r2SCAN gives Fe3YSi2 (21-32) [P6/mmm, #191] a work function of 4.0 eV. r2SCAN+U, at the ground state's structure gives CaAlO(BO3) [Ccc2] an estimated depth of Ce³⁺'s 5d level below the conduction band of 0.74 eV. HSE06 predicts that chalcopyrite copper aluminum ditelluride has a complexity factor of the holes in HSE06 of 1.0, a hole mass in HSE06, in the lightest direction of 0.44 mₑ, a hole mass in HSE06, in the heaviest direction of 0.56 mₑ, a least vertical distance from the holes' band to the next, near its edge, in HSE06 of 0.02 eV, an assured complexity factor of the holes in HSE06 of 1.0 and an assured density-of-states mass of the holes in HSE06 of 0.50 mₑ. r2SCAN predicts that Ca3AsN (100) [Pnma, #62] has an ionization energy of 2.0 eV. r2SCAN+rVV10 gives W4Gd2O15 (011) [P2_1/c, #14] (remark: about 1.2 eV more on a face of like energy) a semilocal electron affinity of 3.72 eV and a semilocal ionisation energy of 8.12 eV. r2SCAN+rVV10 predicts that KPtGa6 [P4/mmm] has a shear modulus of 29 GPa and a Young's modulus of 77 GPa. r2SCAN predicts that Y3SnSe2 [P-3m1] has a volume of 26 Å³/atom. r2SCAN predicts that the (010) surface of RuIrSn8 [C222] has a surface energy of 0.7 J/m2. r2SCAN predicts that copper niobate [Immm, #71] has a density of 5.39 g/cm³, an energy above competing phases of 37 meV/atom and a cohesive energy of 6.14 eV/atom. As measured, CuNb2O6 (phase not stated) has a density of 5.6 g/cm³. r2SCAN predicts that Co3Fe2Si (10-12) [P-3m1, #164] has a surface energy of 2.4 J/m2. r2SCAN predicts that Zr8GeSi7 [C2, #5] has a bulk modulus of 147 GPa. r2SCAN gives SrB2O3F2 [P2_1, #4] a bulk modulus of 97 GPa. r2SCAN+rVV10 gives Ti2WO7 [P21/m] a bulk modulus of 113 GPa. r2SCAN gives Zn27Se26 [F-43m, #216] an energy of formation of -0.8 eV/atom. r2SCAN+rVV10 gives Ge2Se3S (101) [C2, #5] a semilocal ionisation energy of 6.11 eV and a semilocal electron affinity of 4.21 eV. r2SCAN+U gives MoCuCa2O6 [P2_1/c, #14] an energy of formation of -2.4 eV/atom. r2SCAN gives RbZn2VMoO8 [R3] a volume of 15 Å³/atom. r2SCAN+rVV10 gives Au3AgPd4Ni2 [P4mm, #99] (remark: the magnetic order is undecided) a largest atomic moment of 0.90 μB, a magnetisation of 0.16 T, a size of the spin polarisation at Fermi level of 33 % and a lead of parallel spins over the best other order of 1 meV per magnetic atom. r2SCAN+rVV10 gives NiCs2Te2S [P-1, #2] an energy of formation of -0.8 eV/atom. r2SCAN+rVV10 predicts that Zr4Y2C5F2 (0001) [R-3m, #166] has a work function of 4.1 eV. r2SCAN+U gives W7HfO24 [P-1, #2] (remark: the magnetic order is undecided) a net moment of 0.1 μB/atom. r2SCAN+rVV10 gives full-Heusler GaVFe2 (311) a work function of 4.2 eV. HSE06 gives MgAlO4B [Pnma, #62] a theoretical band gap of 6.5 eV. r2SCAN predicts that SnSm2Sb (10-14) [R-3m, #166] has a surface energy of 0.7 J/m2. RPBE predicts that Pt4Fe3Mo (112) [P4/mmm, #123] (slab: large) has an adsorption energy of H by RPBE of -0.32 eV, an adsorption energy of N by RPBE of -0.31 eV and an adsorption energy of H less that of N by RPBE of 0.00 eV. the study of a defect in HSE06 (with r2SCAN's lattice and size correction) predicts that an O dopant on a N site (O_N) in SiPN3 [Cc, #9] has a dopant donor level below the conduction-band bottom, by HSE06 of 3.03 eV, a defect's acceptor level by HSE06, above the valence-band top of 2.96 eV and a defect's deepest level by HSE06, from the nearer band edge of 2.77 eV. r2SCAN predicts that Nb9Ba4HO16 [Cmmm, #65] has an energy of formation of -2.7 eV/atom. r2SCAN+rVV10 predicts that In4Cd2Li3NaS10 (100) [P2_1, #4] has an ionization energy of 6.0 eV. r2SCAN predicts that the (01-18) surface of Ba2AlNbO6 [R-3m] (remark: may be polar) has a surface energy of 2.0 J/m2. r2SCAN+U gives TaTi2O6 [C2/m, #12] a density of 6.42 g/cm³ and an energy above competing phases of 48 meV/atom. r2SCAN+rVV10 gives SnIn2HgSe2S4 [I4_1/amd, #141] a density of 5.52 g/cm³, an energy above competing phases of 42 meV/atom and a cohesive energy of 3.27 eV/atom. the study of a defect in HSE06 (on r2SCAN+rVV10's structures) gives interstitial H (H_i) in α-lithium gallate [R-3m, #166] an interstitial hydrogen's donor level below the conduction-band bottom, by HSE06 of 0.80 eV, a defect's acceptor level by HSE06, above the valence-band top of 5.20 eV and a defect's deepest level by HSE06, from the nearer band edge of 0.80 eV.